DFT results

compound & symmetry & case & theory & result \\
\hline
CoTiF6 & Fm-3m, No. 225 & same cell size and shape as MnTiF6 & MACE-MPA-0 (machine-learned potential) & polycrystalline shear modulus in the Voigt-Reuss-Hill approximation 22.20 GPa; E_Hill 58.89 GPa; single-crystal elastic constant C11 102.3 GPa; single-crystal elastic constant C12 33.55 GPa; single-crystal elastic constant C44 16.45 GPa; Poisson's ratio from the Hill-averaged bulk and shear moduli 0.326 \\
TiCu6Al6 & Immm, No. 71 & - & PET-OMat-S (machine-learned potential) & polycrystalline shear modulus in the Voigt-Reuss-Hill approximation 64.94 GPa; E_Hill 164.4 GPa; Poisson's ratio from the Hill-averaged bulk and shear moduli 0.265; longitudinal wave velocity of the polycrystalline aggregate 6.109 km/s; transverse sound velocity vt of the polycrystalline aggregate 3.453 km/s; θD^el 476.0 K \\
PdSiS & Pca21 & - & DFT-PBEsol & polycrystalline shear modulus in the Voigt-Reuss-Hill approximation 67.91 GPa; E_Hill 175.0 GPa; Poisson's ratio from the Hill-averaged bulk and shear moduli 0.288; longitudinal wave velocity of the polycrystalline aggregate 6.290 km/s; transverse sound velocity vt of the polycrystalline aggregate 3.430 km/s \\
Pt2B & P6_3/mmc, No. 194 & - & MACE-MPA-0 (machine-learned potential) & polycrystalline shear modulus in the Voigt-Reuss-Hill approximation 20.02 GPa; E_Hill 58.10 GPa; single-crystal elastic constant C11 204.2 GPa; single-crystal elastic constant C12 187.9 GPa; single-crystal elastic constant C13 173.1 GPa; single-crystal elastic constant C33 359.2 GPa \\